{"formula": "MgZr4N5", "sg": "Immm", "case": "+3% biaxial strain in the (001) plane", "xc": "DFT-HSE06", "density of states within about 0.2 eV of the Fermi energy [states/eV per atom]": 0.217, "strain energy [meV atom⁻¹]": 33.80, "mean in-plane stress σ∥ (positive = tensile) [GPa]": 14.80}
{"formula": "SnP2", "sg": "Pa-3", "xc": "DFT-PBEsol", "formation energy [eV per atom]": -0.05}
{"formula": "MnN2Se2", "sg": "P-3m1", "xc": "r2SCAN+rVV10", "formation energy [eV per atom]": -0.40}
{"formula": "Ba2CaMnO6", "sg": "Fm-3m", "xc": "LAK", "density of states within about 0.2 eV of the Fermi energy [states/eV per atom]": 1.297, "near-EF spin polarization [%]": 33.65, "largest local magnetic moment (spin contribution) [μ_B]": 2.382}
{"formula": "Sn2SeSO10", "sg": "C2", "case": "pressure: 6 GPa", "xc": "HSE06+BSE", "lowest direct exciton binding energy [eV]": 0.876, "n_BSE(589 nm)": 1.831}
{"formula": "Mn2FeCo4Ni5", "sg": "Pmm2", "xc": "MACE-MPA-0 (machine-learned potential)", "mean atomic volume [A^3/atom]": 11.3}
{"formula": "Zr2MnIr2CuAl2", "sg": "P-4m2", "case": "P-4m2-ordered, unlike-pair fraction 100%", "xc": "DFT-PBEsol", "density of states within about 0.4 eV of the Fermi energy [states/eV per atom]": 0.529}
{"formula": "In2GaAlO4", "sg": "I-4", "xc": "DFT-r2SCAN", "remark": "doubtful", "directionally averaged hole effective mass (harmonic mean) [mₑ]": 1.574}
{"formula": "Ba4Zr3TiO12", "sg": "P4/mmm", "case": "at 2 GPa", "xc": "DFT-r2SCAN", "electron effective mass [mₑ]": 0.77}
{"formula": "ordered Hf0.5Ti0.5CrN", "sg": "Pm", "case": "[100]–[010] shear strain: +1.5%", "xc": "DFT-r2SCAN", "magnetization M [μB per atom]": 0.35}
{"formula": "LaFAt2", "sg": "R3m", "xc": "rev-vdW-DF2", "bulk modulus B [GPa]": 26}
{"formula": "VTi2Si2C5", "sg": "P3m1", "case": "constrained to the NbTi2Si2C5 lattice", "xc": "DFT-HSE06", "density of states within about 0.2 eV of the Fermi energy [states/eV per atom]": 0.186, "near-EF spin polarization [%]": 65.57, "largest local magnetic moment (spin contribution) [μ_B]": 0.852}
{"formula": "C6F4I2", "sg": "P21/c", "case": "(001) biaxial strain, ε = +1%", "xc": "HSE06+D3", "computed energy band gap [eV]": 4.01}
{"formula": "KTlCdSiS4", "sg": "I222", "xc": "PET-OMat-S+D3(BJ) (machine-learned potential)", "Hill-averaged shear modulus GH [GPa]": 13.25, "aggregate Young's modulus Y (VRH) [GPa]": 35.05, "Poisson's ratio (Hill)": 0.323, "longitudinal acoustic velocity (polycrystalline average) [km s⁻¹]": 3.361, "shear sound speed (polycrystalline) [km s⁻¹]": 1.719, "Debye characteristic temperature from elastic data [K]": 199.6}
{"formula": "Ca3TeO6", "sg": "R-3", "xc": "DFT-HSE06", "mean atomic volume [A^3/atom]": 13.3}
{"formula": "Mn7Sn", "sg": "Fm-3m", "xc": "TM", "remark": "doubtful: it includes the strain energy of another functional's geometry", "formation energy [eV per atom]": 0.38}
{"formula": "Mn2FePd6", "sg": "Fmmm", "case": "+1.5% shear strain between [100] and [010]", "xc": "DFT-PBEsol", "remark": "not the ground state", "average nearest-neighbor distance ⟨dNN⟩ [Å]": 2.608, "minimum distance from Mn to its nearest neighbors [Å]": 2.609, "longest center-to-vertex distance in the Mn coordination polyhedron [Å]": 2.805}
{"formula": "ordered NbCoSi0.5Ge0.5", "sg": "P-4m2", "case": "+2.4% axial strain in the [001] direction", "xc": "DFT-r2SCAN", "remark": "doubtful", "electron effective mass [mₑ]": 0.22}
{"formula": "La2TbAg", "sg": "Imm2", "xc": "DFT-PBEsol", "remark": "not the ground state", "density of states within about 0.2 eV of the Fermi energy [states/eV per atom]": 2.756, "mean carrier speed at the Fermi energy [10⁵ m/s]": 1.143, "near-EF spin polarization [%]": -58.83, "largest local magnetic moment (spin contribution) [μ_B]": 5.929, "energy difference ΔE with respect to the I4/mmm phase [meV atom⁻¹]": 21.38}
{"formula": "Ce3FeSn", "sg": "Pm-3m", "xc": "PET-OMat-S (machine-learned potential)", "mean atomic volume [A^3/atom]": 26.1}
{"formula": "ordered Rb0.5Na0.5AgSe", "sg": "C2/m", "xc": "DFT-PBEsol", "directionally averaged hole effective mass (harmonic mean) [mₑ]": 1.050, "Hill-averaged shear modulus GH [GPa]": 5.86, "aggregate Young's modulus Y (VRH) [GPa]": 14.65, "Poisson's ratio (Hill)": 0.249, "longitudinal acoustic velocity (polycrystalline average) [km s⁻¹]": 2.071}
{"formula": "NaBaCoH6", "sg": "F-43m", "case": "[110]–[001] shear strain: +2.25%", "xc": "vdW-DF2", "computed smallest direct gap [eV]": 1.952}
{"formula": "RhCu11", "sg": "C2/m", "xc": "DFT-PBEsol", "mean atomic volume [A^3/atom]": 11.5}
{"formula": "Mg2LaNi", "sg": "Cmcm", "xc": "DFT-r2SCAN", "density of states within about 0.2 eV of the Fermi energy [states/eV per atom]": 0.566}
{"formula": "Mo2ZnC", "sg": "R-3m", "case": "constrained to the Cr2ZnC lattice", "xc": "DFT-HSE06", "computed energy band gap [eV]": 0.00}
{"formula": "Hg3S2Se", "sg": "P63mc", "case": "pressure: 2 GPa", "xc": "DFT-HSE06", "computed energy band gap [eV]": 0.16}
{"formula": "diantimony triselenide", "case": "nanosheet", "xc": "WC", "ionization potential [eV]": 5.19}
{"formula": "NiAgCu6", "sg": "Pmm2", "xc": "PBEsol+DMFT", "highest long-lived on-site d-electron moment in the paramagnetic (PM) phase [μ_B]": 0.176, "maximum equal-time d-shell moment [μ_B]": 0.981, "mass enhancement m*/m": 1.311}
{"formula": "CSi4", "sg": "I41/amd", "xc": "DFT-r2SCAN", "mean atomic volume [A^3/atom]": 15.8}
{"formula": "ordered AlZrTe0.5Se0.5", "sg": "P4mm", "case": "(110) biaxial strain, ε = +2%", "xc": "DFT (LDA)", "density of states within about 0.2 eV of the Fermi energy [states/eV per atom]": 0.684, "strain energy [meV atom⁻¹]": 4.994, "mean in-plane stress σ∥ (positive = tensile) [GPa]": 1.967}
{"formula": "Cd4ZnSTe4", "sg": "Cm", "xc": "DFT-r2SCAN", "lattice parameter along the a axis [Å]": 14.81, "unit cell dimension b [Å]": 4.477, "c lattice constant [Å]": 10.93, "ρ [g cm⁻³]": 5.558, "average nearest-neighbor distance ⟨dNN⟩ [Å]": 2.649, "∠(a, c) of the conventional cell [degrees]": 119.3}
{"formula": "CsY5S8", "sg": "C2/m", "case": "constrained to the CsIn5S8 lattice", "xc": "DFT-HSE06", "computed energy band gap [eV]": 2.80}